- (11$\bar{2}$0)-oriented ZnCaO$_{2}$ surface (space group R$\bar{3}$m), 4.8 Å film: r²SCAN surface formation energy 1.60 J/m^2
- (001)-oriented CrB-type nickel monoboride surface, 7.4 Å film: GGA-PBEsol ⟨d$_{NN}$⟩ 1.926 Å, film thickness measured between the outermost atomic centers 5.843 Å, smallest interatomic separation 1.785 Å
- (110)-oriented MoWSi$_{4}$ surface (space group C2/m), 8.9 Å film: AM05 (remark: doubtful: it includes the strain energy of another functional's geometry) surface formation energy 2.61 J/m^2
- (010)-oriented GeSiN$_{2}$O surface (space group Cc), 8.5 Å film: HSE06@PBE theoretical minimum direct band gap 3.631 eV
- Sc$_{4}$AsP$_{3}$ (space group Pm$\bar{3}$m): GGA-PBEsol transverse sound velocity v$_{t}$ of the polycrystalline aggregate 4.063 km/s, elastic-constant Debye temperature T$_{D}$ 506.8 K
- (110)-oriented CsCl-type PdMg surface (space group Pm$\bar{3}$m), 9.0 Å film: GGA-PBE near-Fermi-level density of states (DOS, window half-width ≈ 0.2 eV) 0.426 states/eV per atom
- AlGa$_{3}$As$_{4}$ (space group P3m1), neutral missing Al atom, 32-atom cell, from the pure elements: MACE-MPA-0+D3(BJ) (machine-learned potential) formation energy 3.35 eV
- Ga$_{6}$TeSe$_{5}$, 2D form: revPBE (remark: doubtful: it includes the strain energy of another functional's geometry) mixing enthalpy ΔH$_{mix}$ with respect to GaTe and GaSe in the same 2D structure 5.739 meV/atom